Simulation summary

Task: estimate the DFT-r2SCAN result for tetragonal Co₂Al₃ (I4/mmm).
Answer: plasma frequency 3.71 eV, rms Fermi velocity 5.06 ×10⁵ m/s, resistivity times mean free path 20.5 ×10⁻¹⁶ Ω m², lowest plasma frequency 1.48 eV, highest plasma frequency 4.43 eV and resistivity times mean free path along best axis 15.1 ×10⁻¹⁶ Ω m²

Q: What does DFT-r2SCAN give for Zr2Ni3 (Cmce)?
A: The plasma frequency is 3.21 eV, the rms Fermi velocity is 2.46 ×10⁵ m/s, the resistivity times mean free path is 12.5 ×10⁻¹⁶ Ω m², the lowest plasma frequency is 2.69 eV, the highest plasma frequency is 3.86 eV and the resistivity times mean free path along best axis is 9.36 ×10⁻¹⁶ Ω m².

Task: estimate the DFT-r2SCAN result for Ti5Pt2C3 (R-3m).
Answer: plasma frequency 3.88 eV, rms Fermi velocity 3.27 ×10⁵ m/s, resistivity times mean free path 11.6 ×10⁻¹⁶ Ω m², lowest plasma frequency 3.04 eV, highest plasma frequency 4.24 eV and resistivity times mean free path along best axis 9.85 ×10⁻¹⁶ Ω m²

Q: What does DFT-r2SCAN give for La3Zn8Ga3 (C2/m)?
A: The plasma frequency is 3.32 eV, the rms Fermi velocity is 4.85 ×10⁵ m/s, the resistivity times mean free path is 23.6 ×10⁻¹⁶ Ω m², the lowest plasma frequency is 2.59 eV, the highest plasma frequency is 3.75 eV and the resistivity times mean free path along best axis is 17.6 ×10⁻¹⁶ Ω m².

Task: estimate the DFT-r2SCAN result for La2RuAu (P4/mmm).
Answer: plasma frequency 4.43 eV, rms Fermi velocity 4.89 ×10⁵ m/s, resistivity times mean free path 13.4 ×10⁻¹⁶ Ω m², lowest plasma frequency 4.27 eV, highest plasma frequency 4.50 eV and resistivity times mean free path along best axis 12.5 ×10⁻¹⁶ Ω m²

Q: What does DFT-r2SCAN give for tetragonal Zr₅CoRu₄ (P4/mmm)?
A: The plasma frequency is 4.10 eV, the rms Fermi velocity is 5.71 ×10⁵ m/s, the resistivity times mean free path is 18.6 ×10⁻¹⁶ Ω m², the lowest plasma frequency is 3.49 eV, the highest plasma frequency is 4.38 eV and the resistivity times mean free path along best axis is 16.8 ×10⁻¹⁶ Ω m².

Q: What does DFT-r2SCAN give for Zr5TiPd4 (P4/mmm)?
A: The plasma frequency is 3.87 eV, the rms Fermi velocity is 3.55 ×10⁵ m/s, the resistivity times mean free path is 12.6 ×10⁻¹⁶ Ω m², the lowest plasma frequency is 2.45 eV, the highest plasma frequency is 4.41 eV and the resistivity times mean free path along best axis is 9.72 ×10⁻¹⁶ Ω m².

Task: estimate the r2SCAN+rVV10 result for SrCaAg2Bi2 (P-3m1).
Answer: plasma frequency 0.53 eV, rms Fermi velocity 3.53 ×10⁵ m/s, resistivity times mean free path 694 ×10⁻¹⁶ Ω m², lowest plasma frequency 0.29 eV, highest plasma frequency 0.61 eV and resistivity times mean free path along best axis 533 ×10⁻¹⁶ Ω m²

Task: estimate the DFT-r2SCAN result for Pt4Ge2Bi3 (C2/m).
Answer: plasma frequency 4.73 eV, rms Fermi velocity 7.36 ×10⁵ m/s, resistivity times mean free path 16.9 ×10⁻¹⁶ Ω m², lowest plasma frequency 3.06 eV, highest plasma frequency 5.89 eV and resistivity times mean free path along best axis 11.8 ×10⁻¹⁶ Ω m²

Task: estimate the DFT-r2SCAN result for orthorhombic Mg₆ZnBi (Amm2).
Answer: plasma frequency 4.94 eV, rms Fermi velocity 7.66 ×10⁵ m/s, resistivity times mean free path 16.3 ×10⁻¹⁶ Ω m², lowest plasma frequency 4.19 eV, highest plasma frequency 5.50 eV and resistivity times mean free path along best axis 13.2 ×10⁻¹⁶ Ω m²

Task: estimate the DFT-r2SCAN result for orthorhombic CaY₃Se₄ (Cmmm).
Answer: plasma frequency 4.80 eV, rms Fermi velocity 7.20 ×10⁵ m/s, resistivity times mean free path 16.3 ×10⁻¹⁶ Ω m², lowest plasma frequency 4.53 eV, highest plasma frequency 5.17 eV and resistivity times mean free path along best axis 14.3 ×10⁻¹⁶ Ω m²

Q: What does DFT-r2SCAN give for triclinic TaW₅Mo₃ (P1̄)?
A: The plasma frequency is 6.02 eV, the rms Fermi velocity is 7.56 ×10⁵ m/s, the resistivity times mean free path is 10.9 ×10⁻¹⁶ Ω m², the lowest plasma frequency is 5.87 eV, the highest plasma frequency is 6.28 eV and the resistivity times mean free path along best axis is 9.98 ×10⁻¹⁶ Ω m².

Q: What does DFT-r2SCAN give for tetragonal ScPt₆Sn (P4/mmm)?
A: The plasma frequency is 3.66 eV, the rms Fermi velocity is 4.04 ×10⁵ m/s, the resistivity times mean free path is 16.8 ×10⁻¹⁶ Ω m², the lowest plasma frequency is 3.62 eV, the highest plasma frequency is 3.73 eV and the resistivity times mean free path along best axis is 16.3 ×10⁻¹⁶ Ω m².

Task: estimate the DFT-r2SCAN result for orthorhombic TiCrSb (Pnma).
Answer: plasma frequency 1.26 eV, rms Fermi velocity 2.14 ×10⁵ m/s, resistivity times mean free path 70.6 ×10⁻¹⁶ Ω m², lowest plasma frequency 0.67 eV, highest plasma frequency 1.54 eV and resistivity times mean free path along best axis 47.4 ×10⁻¹⁶ Ω m²

Q: What does DFT-r2SCAN give for tetragonal La₂PtCu₃Sn₄ (P4̄m2)?
A: The plasma frequency is 4.19 eV, the rms Fermi velocity is 5.87 ×10⁵ m/s, the resistivity times mean free path is 17.4 ×10⁻¹⁶ Ω m², the lowest plasma frequency is 3.45 eV, the highest plasma frequency is 4.52 eV and the resistivity times mean free path along best axis is 15.1 ×10⁻¹⁶ Ω m².

Q: What does DFT-r2SCAN give for monoclinic PdCuAs₆ (C2/m)?
A: The plasma frequency is 2.91 eV, the rms Fermi velocity is 3.75 ×10⁵ m/s, the resistivity times mean free path is 24.1 ×10⁻¹⁶ Ω m², the lowest plasma frequency is 2.74 eV, the highest plasma frequency is 3.13 eV and the resistivity times mean free path along best axis is 22.0 ×10⁻¹⁶ Ω m².

Task: estimate the DFT-r2SCAN result for monoclinic Ta₂S₃ (P2₁/m).
Answer: plasma frequency 2.31 eV, rms Fermi velocity 2.77 ×10⁵ m/s, resistivity times mean free path 29.7 ×10⁻¹⁶ Ω m², lowest plasma frequency 1.18 eV, highest plasma frequency 3.22 eV and resistivity times mean free path along best axis 17.1 ×10⁻¹⁶ Ω m²

Task: estimate the DFT-r2SCAN result for Ce2CoNi2 (C2/m).
Answer: plasma frequency 2.30 eV, rms Fermi velocity 2.06 ×10⁵ m/s, resistivity times mean free path 21.1 ×10⁻¹⁶ Ω m², lowest plasma frequency 1.77 eV, highest plasma frequency 2.80 eV and resistivity times mean free path along best axis 14.9 ×10⁻¹⁶ Ω m²

Q: What does DFT-r2SCAN give for Zr6IrSn2 (P-62m)?
A: The plasma frequency is 3.69 eV, the rms Fermi velocity is 3.52 ×10⁵ m/s, the resistivity times mean free path is 13.3 ×10⁻¹⁶ Ω m², the lowest plasma frequency is 2.33 eV, the highest plasma frequency is 5.48 eV and the resistivity times mean free path along best axis is 6.35 ×10⁻¹⁶ Ω m².

Q: What does DFT-r2SCAN give for ZnMnCrS4 (Imma)?
A: The plasma frequency is 1.81 eV, the rms Fermi velocity is 2.88 ×10⁵ m/s, the resistivity times mean free path is 47.6 ×10⁻¹⁶ Ω m², the lowest plasma frequency is 1.50 eV, the highest plasma frequency is 2.09 eV and the resistivity times mean free path along best axis is 38.4 ×10⁻¹⁶ Ω m².

Task: estimate the DFT-r2SCAN result for tetragonal SrCu₂Ga₂ (I4/mmm).
Answer: plasma frequency 6.14 eV, rms Fermi velocity 7.85 ×10⁵ m/s, resistivity times mean free path 10.7 ×10⁻¹⁶ Ω m², lowest plasma frequency 4.68 eV, highest plasma frequency 6.75 eV and resistivity times mean free path along best axis 8.93 ×10⁻¹⁶ Ω m²

Task: estimate the DFT-r2SCAN result for cubic TiNbFe₄ (F4̄3m).
Answer: plasma frequency 3.52 eV, rms Fermi velocity 2.75 ×10⁵ m/s, resistivity times mean free path 11.5 ×10⁻¹⁶ Ω m² and spin polarisation of current -5 %

Task: estimate the DFT-r2SCAN result for rhombohedral Sr₇YbIr₂O₁₂ (R32).
Answer: plasma frequency 0.65 eV, rms Fermi velocity 0.76 ×10⁵ m/s, resistivity times mean free path 91.3 ×10⁻¹⁶ Ω m², lowest plasma frequency 0.62 eV, highest plasma frequency 0.67 eV and resistivity times mean free path along best axis 88.6 ×10⁻¹⁶ Ω m²

Task: estimate the DFT-r2SCAN result for orthorhombic Y₂In₅Sn (Pbam).
Answer: plasma frequency 5.22 eV, rms Fermi velocity 8.07 ×10⁵ m/s, resistivity times mean free path 15.9 ×10⁻¹⁶ Ω m², lowest plasma frequency 4.98 eV, highest plasma frequency 5.51 eV and resistivity times mean free path along best axis 14.8 ×10⁻¹⁶ Ω m²